Computed values

| Formula | Space group | Theory | Remark | Heat of formation [eV per atom] |
|---|---|---|---|---|
| Fe$_4$Pt$_3$Mn | C2/m, No. 12 | PET-OMat-S (machine-learned potential) | - | -0.1 |
| MnFe$_4$Pt$_3$Ni$_4$ | Pmmm, No. 47 | DFT-PBEsol | - | -0.1 |
| Ca$_2$NiAsO$_6$ | I4/m, No. 87 | PBE+U | - | -2.2 |
| Ba$_2$PdAg$_3$Ga$_4$ | P$\bar{4}$m2, No. 115 | WC | doubtful: it includes the strain energy of another functional's geometry | -0.4 |
| Ti$_3$SiC | Pm$\bar{3}$m, No. 221 | SevenNet-l3i5 (machine-learned potential) | - | -0.7 |
| Nb4Au | Fmmm | MACE-MPA-0 (machine-learned potential) | - | -0.1 |
| Co$_2$NiPd | P2$_1$/m, No. 11 | DFT-r2SCAN | doubtful: it includes the strain energy of another functional's geometry | 0.1 |
| Ho$_2$CN$_2$O$_2$ | P$\bar{3}$m1, No. 164 | MACE-MPA-0 (machine-learned potential) | - | -2.3 |
| CuIn$_3$ | P6$_3$/mmc, No. 194 | PET-MAD-S 1.6 (machine-learned potential) | - | 0.2 |
| HfZrTiO$_6$ | I4mm, No. 107 | DFT (LDA) | doubtful: it includes the strain energy of another functional's geometry | -3.6 |
| ZrTi$_5$AlSb$_2$ | Amm2, No. 38 | PET-OMAD-S (machine-learned potential) | - | -0.4 |
| Sc3CrN | Pm-3m | PET-OMat-S (machine-learned potential) | not the ground state | -0.6 |
| Ta2Cr3Ru | R-3m | PET-OMat-S (machine-learned potential) | - | -0.1 |
| ordered YAs$_{0.5}$Sb$_{0.5}$ | P$\bar{6}$m2, No. 187 | SOGGA | doubtful: it includes the strain energy of another functional's geometry | -1.3 |
| Zn$_3$CuSe$_4$ | P$\bar{4}$3m, No. 215 | DFT (LDA) | - | -0.5 |
| VW$_3$Se$_5$Te$_3$ | P3m1, No. 156 | DFT-PBEsol | doubtful: it includes the strain energy of another functional's geometry | -0.2 |